{"formula": "LaCoGe(210) surface", "sg": "P2₁3, cubic", "case": "no spin", "xc": "DFT-r2SCAN", "surface energy γ [J/m2]": 1.13}
{"formula": "Ti₃Mo₂SiC₄(101̄2) surface", "sg": "P6₃/mmc, hexagonal", "xc": "DFT-r2SCAN", "surface energy γ [J/m2]": 2.37}
{"formula": "ordered In₁.₂₅Ga₀.₇₅O₃(101̄0) surface", "sg": "P6₃/mmc, hexagonal", "xc": "DFT-r2SCAN", "surface energy γ [J/m2]": 1.24}
{"formula": "RuSn₂H₆(311) surface", "sg": "Fm3̄m, cubic", "xc": "r2SCAN+rVV10", "remark": "may be polar", "surface energy γ [J/m2]": 0.07}
{"formula": "full-Heusler Ru₂HfAl(210) surface", "xc": "DFT-r2SCAN", "surface energy γ [J/m2]": 2.53}
{"formula": "BeRh2O4", "sg": "Pnma", "case": "(010) surface", "xc": "DFT-r2SCAN", "remark": "may be polar", "surface energy γ [J/m2]": 2.27}
{"formula": "NaAlO₂(110) surface", "sg": "Cm, monoclinic", "xc": "DFT-r2SCAN", "surface energy γ [J/m2]": 1.23}
{"formula": "Zn₂SbN₃(131̄) surface", "sg": "Cc, monoclinic", "xc": "r2SCAN+rVV10", "remark": "may be polar", "surface energy γ [J/m2]": 1.73}